- Si-I, tin–selenium complex (Sn_Si–Se_Si), +1 charge state, S = 1/2, near-C3v symmetry: PBEsol on HSE06 geometries (remark: probably depends on the cell's size) spin population summed over all Se atoms 0.04 electrons, spin population summed over all Si atoms 0.91 electrons, spin population summed over all Sn atoms 0.05 electrons